FeU3(PO4)6 (R3, #146)
functional: r2SCAN+U
phosphorus 3p occupation number per atom: 1.0
occupied P 3p band centre relative to the VBM: -5.14 eV
oxygen 2p occupation number per atom: 4.9
occupied O 2p band centre relative to the VBM: -2.92 eV

ScFePH (P4/nmm, #129)
functional: DFT (r2SCAN)
Drude plasma energy ħΩ_p: 1.78 eV
Fermi velocity vF (rms): 2.93 ×10⁵ m/s
interconnect figure of merit ρλ: 48.8 ×10⁻¹⁶ Ω m²
minimum plasma frequency: 1.66 eV
maximum plasma frequency: 1.83 eV
product of bulk resistivity and mean free path (ρ0λ) along the optimal axis: 45.5 ×10⁻¹⁶ Ω m²

C11H11N9O3 (P-1, #2)
functional: r2SCAN+rVV10
electron m* at 3° relative to the c axis: 2.8 m_0
electron effective mass me* (21° off the b-axis): 6.7 m_0
electron eff. mass (8° off the (100) normal): 37 m_0

KNa2FeH6 (P-1)
functional: DFT (r2SCAN)
net magnetic moment μ: 0.00 μB per atom

Na5BrCl4 (R-3m)
functional: DFT (r2SCAN)
hole effective mass in the ab plane: 1.6 m_0

Gd(CO3)F (P-62m, #189)
functional: DFT (r2SCAN)
net magnetic moment μ: 1.17 μB per atom

Y4SnTeSe2 (P2/m, #10)
functional: r2SCAN+rVV10
mean Bader effective charge QB of Y: 1.69 e
mean Bader effective charge QB of Sn: -2.00 e
mean Bader effective charge QB of Te: -1.50 e
mean Bader effective charge QB of Se: -1.62 e

C12H8Cu2N4S3 (P2/c, #13)
functional: r2SCAN+rVV10
electron m* at 2° relative to the a axis: 2.8 m_0
effective electron mass at 2° to the ab-plane normal: 11 m_0
me*[010]: 20 m_0

lithium thulium indium chloride LiTmIn2Cl6 (P21/c, #14)
functional: r2SCAN+rVV10
remark: 4f levels left out
formation energy relative to the convex hull: 8 meV atom⁻¹
calculated density: 4.01 g cm⁻³

Mg7In (P-6m2)
functional: DFT (r2SCAN)
formation enthalpy: -0.05 eV per atom

La2Ce2O5Se2 (I4/mmm)
functional: r2SCAN shifted to the HSE06 gap
long-wavelength refractive index: 2.44
electronic part of the relative permittivity (εel): 5.97
index of refraction n for 589 nm light: 2.93
double refraction at long wavelengths: 0.247
double refraction for 589 nm light: 0.758
photon energy at which the direct absorption coefficient reaches 1 μm⁻¹: 1.80 eV

C3H9Cl2CuNO2 (P21/c)
functional: r2SCAN+rVV10
electron m* at 11° relative to the c axis: 34 m_0
me*[010]: 36 m_0

C16H15ClN2OS (P-1, #2)
functional: r2SCAN+rVV10
avg. Bader vol. (C): 9.8 Å^3
avg. Bader vol. (H): 6.1 Å^3
avg. Bader vol. (O): 17.3 Å^3
avg. Bader vol. (N): 13.0 Å^3
avg. Bader vol. (S): 32.2 Å^3
avg. Bader vol. (Cl): 29.5 Å^3

Zr6RhPt (I4/mmm)
functional: DFT (r2SCAN)
ħω_p (intraband, unscreened): 4.18 eV
smallest eigenvalue of the unscreened plasma frequency tensor: 3.72 eV
ħω of the lowest plasmon: 10.65 eV
LSPR quality factor −ε′/ε″ (λ = 633 nm): 0.51
solar absorptivity of the opaque material: 35 %
visible light transmittance of a 10 nm film: 23 %

Nb2Mn3Sn (P63/mmc)
functional: DFT (r2SCAN)
net magnetic moment μ: 0.00 μB per atom

Nb6VMo5 (Immm)
functional: DFT (r2SCAN)
distance between the nearest niobium and molybdenum atoms: 2.76 Å
distance between the nearest niobium and vanadium atoms: 2.79 Å